{"compound": "Sr3Cu2Fe2As4", "space_group": "P-3m1", "system": "Eu_Sr (next to 6 As and 6 Cu), 1-in-9 replacement", "method": "TASK", "D(E) averaged from about 0.4 eV below to about 0.4 eV above E_F [states/eV per atom]": 0.542, "spin polarization near E_F [%]": 29.98, "total spin moment m_s of the cell [Bohr magnetons]": 28.14, "maximum local spin moment [Bohr magnetons]": 6.514}
{"compound": "BaCuCrTe3", "space_group": "P21/m", "system": "(010) surface, 4.2 Å film", "method": "HISS", "magnetic moment per atom [μB/atom]": 0.50}
{"compound": "Nb4CrN5(100) surface", "space_group": "I4/m", "system": "film 3.4 angstroms in thickness", "method": "DFT (r2SCAN)", "remark": "doubtful", "magnetic moment per atom [μB/atom]": 0.29}
{"compound": "WMoAl2", "space_group": "P4mm", "system": "neutral Mo vacancy, 32-atom cell", "method": "DFT (r2SCAN)", "D(E) averaged from about 0.4 eV below to about 0.4 eV above E_F [states/eV per atom]": 0.456}
{"compound": "ZrP2O7(001) surface", "space_group": "Pnnm", "system": "film 10.9 angstroms in thickness", "method": "DFT (LDA)", "remark": "doubtful: it includes the strain energy of another functional's geometry", "surface energy σ [J m-2]": 1.27}
{"compound": "ScIr3B2", "space_group": "P6/mmm", "system": "Mg_Sc, Mg doping level: 16.7%", "method": "DFT (r2SCAN)", "remark": "doubtful: the cell's symmetry or starting geometry may have kept it from a lower structure", "D(E) averaged from about 0.4 eV below to about 0.4 eV above E_F [states/eV per atom]": 0.262}
{"compound": "MgZrNi2Bi2", "space_group": "I-42d", "method": "DFT (r2SCAN)", "lattice parameter a [Å]": 6.219, "c-axis lattice parameter [Å]": 12.43, "density ρ [g/cm³]": 8.991, "mean nearest-neighbour distance [Å]": 2.671, "minimum interatomic distance [Å]": 2.639}
{"compound": "Mg3Y3RhCuZn", "space_group": "P3", "system": "La_Y, 1-in-9 replacement", "method": "DFT-PBEsol", "D(E) averaged from about 0.4 eV below to about 0.4 eV above E_F [states/eV per atom]": 0.773}
{"compound": "YbZnPb", "system": "(10-10) thin film, approximately 8 Å thick, with Cd on the outermost Zn sites", "method": "DFT-PBEsol", "mean nearest-neighbour distance [Å]": 2.976, "thickness between the outermost atoms [Å]": 7.403, "distance from a substituted site to the nearest host atom in the film [Å]": 3.068}
{"compound": "Ge4Se3Te", "space_group": "P2_1/m", "system": "free-standing 2D crystal, number of layers: 2", "method": "hybrid DFT (HSE06)", "calculated min. direct gap [eV]": 1.507}
{"compound": "Ta4NbV3C8", "space_group": "Pmm2", "method": "DFT (r2SCAN)", "lattice parameter a [Å]": 3.094, "b [Å]": 8.726, "c-axis lattice parameter [Å]": 6.170}
{"compound": "WCrB2", "space_group": "I4_1md", "method": "PBEsol+DMFT", "largest screened d-shell local moment in the paramagnetic phase [Bohr magnetons]": 0.238, "largest instantaneous d-shell magnetic moment [Bohr magnetons]": 1.885, "quasiparticle mass enhancement factor m*/m_b": 1.191}